Calculated properties

| compound | case | theory | result |
|---|---|---|---|
| WS2 | S primary knock-on atom (PKA), 2H polytype, 3-fold W-coordinated, 150-atom supercell at 0 K, r2SCAN+rVV10 lattice constants, recoil along [-0.18 -0.82 1 0.12], 50° from the nearest bond direction, impact parameter 0.8 Å to the W atom 3.9 Å ahead | r²SCAN molecular dynamics | peak displacement of the struck atom (6.91 eV recoil) 1.31 angstrom; peak displacement of the struck atom (9.95 eV recoil) 1.63 angstrom; peak displacement of the struck atom (10.9 eV recoil) 1.93 angstrom; peak displacement of the struck atom (11.9 eV recoil) 2.23 angstrom |
| Si2N2O | Si primary knock-on atom (PKA), sinoite-type, a > b > c, 3 N + 1 O coordinated site, 200 atoms, T = 0 K, PKA direction [-0.32 1 -0.84], 36° off the closest bond, passing 1.0 Å from the O atom 3.6 Å ahead | r²SCAN molecular dynamics | peak displacement of the struck atom (11.9 eV recoil) 0.97 angstrom; peak displacement of the struck atom (17.2 eV recoil) 1.48 angstrom; peak displacement of the struck atom (20.6 eV recoil) 2.48 angstrom; peak displacement of the struck atom (24.8 eV recoil) 2.72 angstrom; peak displacement of the struck atom (27.1 eV recoil) 2.84 angstrom; peak displacement of the struck atom (29.7 eV recoil) 2.98 angstrom |